KLaSiSe4 in P21, neutral Se vacancy (site 2 of 4), 28-atom cell, from the pure elements
functional: SevenNet-l3i5 (machine-learned potential)
defect formation enthalpy ΔHf: 2.07 eV

Sr2CoReO6 in P21/c, neutral Re-site vacancy, 40-atom cell, chemical potentials of the pure elements
functional: PBEsol
remark: not the ground state; doubtful
defect formation enthalpy ΔHf: 4.26 eV

GeSiC in P1, neutral Si-on-Ge antisite defect (site 4 of 4), 48-atom cell, chemical potentials of the pure elements
functional: HSE06
remark: doubtful: it includes the strain energy of another functional's geometry
defect formation enthalpy ΔHf: -0.55 eV

PtSiSb in Pbca, neutral Si vacancy, 24-atom cell, from the pure elements
functional: r2SCAN+D3(BJ)+SOC
remark: doubtful: it includes the strain energy of another functional's geometry
defect formation enthalpy ΔHf: 2.47 eV

Ni8Ge3Si in Imm2, neutral Ni vacancy (site 1 of 5), 36-atom cell, from the pure elements
functional: MACE-MPA-0 (machine-learned potential)
defect formation enthalpy ΔHf: 0.03 eV

MnPt14Pd in P4/mmm, neutral Pt-site vacancy (site 3 of 5), 32-atom cell, chemical potentials of the pure elements
functional: BEEF-vdW
remark: doubtful: it includes the strain energy of another functional's geometry
defect formation enthalpy ΔHf: 0.83 eV

MnRhCoZn in F-43m, neutral Co-on-Zn antisite defect, 32-atom cell, chemical potentials of the pure elements
functional: MACE-MPA-0 (machine-learned potential)
defect formation enthalpy ΔHf: 0.93 eV

AuAsTe in Pca21, neutral Te-site vacancy, 24-atom cell, chemical potentials of the pure elements
functional: rVV10
defect formation enthalpy ΔHf: 1.97 eV

CaMgP2Se6, neutral Mg-on-Se antisite defect in a sheet, 30-atom cell, chemical potentials of the pure elements
functional: PBEsol
defect formation enthalpy ΔHf: 1.71 eV

Zr2Sn3S10 in P-3m1, neutral Sn-site vacancy (site 2 of 2), 45-atom cell, chemical potentials of the pure elements
functional: LDA
remark: doubtful: it includes the strain energy of another functional's geometry
defect formation enthalpy ΔHf: 3.20 eV

La2Ru3RhGe4 in P-4m2, neutral native La interstitial, 30-atom cell, chemical potentials of the pure elements
functional: r2SCAN
defect formation enthalpy ΔHf: 5.27 eV

HfZr2Pd4As4 in P1, neutral As-site vacancy (site 2 of 4), 33-atom cell, chemical potentials of the pure elements
functional: PBEsol
defect formation enthalpy ΔHf: 3.37 eV

CaTa2O6 (calcium metatantalate) in C2/m, neutral Ta-on-Ca antisite defect, 36-atom cell, chemical potentials of the pure elements
functional: HSE06
remark: doubtful: it includes the strain energy of another functional's geometry
defect formation enthalpy ΔHf: 6.64 eV

ZnCr2Te4 in Fd-3m, neutral native Zn interstitial, 28-atom cell, chemical potentials of the pure elements
functional: PET-OMat-S (machine-learned potential)
defect formation enthalpy ΔHf: 0.96 eV

ordered Ta0.5Nb0.5WSe4 in P3m1, neutral W-site vacancy (site 1 of 2), 36-atom cell, chemical potentials of the pure elements
functional: PBEsol
remark: doubtful: it includes the strain energy of another functional's geometry
defect formation enthalpy ΔHf: 4.94 eV

Ge3Si4 in I-4m2, neutral Si-site vacancy (site 2 of 4), Ge-rich limit, 28-atom supercell
functional: BEEF-vdW
remark: doubtful: it includes the strain energy of another functional's geometry
defect formation enthalpy ΔHf: 2.93 eV